| crystal | space group | measured | theory | electron effective mass m* [m_0] |
|---|---|---|---|---|
| 57R-silicon carbide | - | SiC (α, wurtzite, P63mc): electron mass 0.6 m_e | r2SCAN | 0.50 |
| InGeTaO6 | P-31c | - | r2SCAN | 0.42 |
| SrCaN2 | C2/m | - | r2SCAN | 2.40 |
| Ti2I3Cl | Pmn2_1 | - | r²SCAN+U+rVV10 | 6.50 |
| SrCdSbH | P3m1 | - | r2SCAN | 0.27 |
| Ni(C2H8N2)(C2O4) | C2/m | - | r²SCAN+rVV10 | 1.90 |
| C19H14N4OS | P-1 | - | r²SCAN+rVV10 | 6.10 |
| AgMgF3 | Pnma | - | r2SCAN | 0.49 |
| AlSBr | Pca2_1 | - | r²SCAN+rVV10 | 1.20 |
| RbAuH3 | I4/mmm | - | r2SCAN | 0.50 |
| RbLa9Ir4O24 | I4/m | - | r2SCAN | 2.00 |
| monoclinic lithium boron nitride | - | - | r2SCAN | 0.65 |
| Ba5SiBi2 | Pnma | - | r²SCAN+rVV10 | 0.81 |
| SrCuIrO6 | C2 | - | r2SCAN | 9.00 |
| BaDyFe2O5 | Pmma | - | r²SCAN+U | 1.20 |
| HgOsBr6 | C2/c | - | r²SCAN+rVV10 | 4.30 |
| CrTiF6 | P-1 | - | r²SCAN+U | 2.30 |
| Li10B14O25Cl2 | F23 | - | r2SCAN | 2.00 |
| CrVW2O8 | Cmmm | - | r²SCAN+U | 1.40 |
| C8H11N3O4Zn | P-1 | - | r²SCAN+rVV10 | 15.00 |
| Ac2FeN3 | Immm | - | r2SCAN | 0.50 |
| Ba6Si2O | P21/c | - | r2SCAN | 0.76 |
| Fr2SeI4 | I4/mmm | - | r²SCAN+rVV10 | 0.58 |
| Nb15MoO40F | C2 | - | r2SCAN | 1.60 |
| InAlWO6 | P-31c | - | r2SCAN | 1.10 |
| RbAg2CrCl8 | P-1 | - | r²SCAN+U+rVV10 | 12.00 |
| (C6H4O2)(C6I2F4) | P-1 | - | r²SCAN+rVV10 | 3.80 |
| Mn2(BO3)F | Pnma | - | r²SCAN+U | 0.47 |
| Na6Fe2(CO3)4(SO4) | Fddd | - | r²SCAN+U | 15.00 |
| KAg2F4 | C2/c | - | r2SCAN | 12.00 |
| C6H5IO | P2_12_12_1 | - | r²SCAN+rVV10 | 4.20 |
| C12H16N2O4S | C2 | - | r²SCAN+rVV10 | 2.30 |